DFT results

compound, space group, system, theory, result
GeSiO4, Cmmm, under +1% of biaxial strain in the (001) plane ({001} on the underlying tetragonal axes), PBEsol, lattice constant a 6.145 Å; lattice constant b 6.202 Å; lattice constant c 2.780 Å
CoNi3Si8, P4/mmm, "Fe substituting for Ni (site 1 of 2), 1 in 12", PBE, lattice constant a 3.815 Å; lattice constant c 10.81 Å; mean distance from the doped site to its 8 nearest neighbours 2.313 Å; change in volume per atom -0.640 %
Si2CGe, R3m, "B substituting for Si (3-fold site), 1 in 14", PBE, lattice constant a 3.347 Å; lattice constant c 18.22 Å; mean distance from the doped site to its 3 nearest neighbours 1.808 Å; change in volume per atom -3.566 %
orthorhombic Ta3Al5, Pmmm, "Sn replacing Al (Sn(Al)) (site 1 of 4), 10% Sn doping", PBE, lattice constant a 3.886 Å; lattice constant b 4.136 Å; lattice constant c 8.366 Å; mean distance from the doped site to its 12 nearest neighbours 2.929 Å; change in volume per atom 2.541 %